Calculated properties

As2Se3 glass, one CH4 molecule, at the bottleneck of one simulation cell, centered 2.2 Å from the nearest atom of the unperturbed glass, shortest guest–host contact H···As 2.57 Å by r2SCAN+rVV10 (remark: a learned potential made the glass; one of the path's saddles is unconfirmed, so the barrier may be too low; a lower path may be missing) -> jump length across the barrier 4.1 Å, greatest start-to-end displacement of an atom of the glass matrix in the activated hop 0.7 Å, Em of that single hop from its higher-energy site (coarser settings) 0.43 eV, migration energy Em for that individual jump from its deeper side, computed with coarser settings 0.71 eV